| Crystal | Space group | System | Method | Result |
|---|---|---|---|---|
| monoclinic O2Zr | - | substitutional Fe on the Zr site, q = -1, spin state 2S = 5 | GGA-PBEsol | on-site force constant of Fe (softest direction) 8.6 eV/Å²; on-site force constant of Fe (intermediate direction) 11.1 eV/Å²; on-site force constant of Fe (stiffest direction) 11.4 eV/Å² |
| MgO | Fm-3m | interstitial Fe, charge +3, 5 unpaired electrons | r2SCAN meta-GGA | on-site force constant of Fe (in any direction) 32.6 eV/Å² |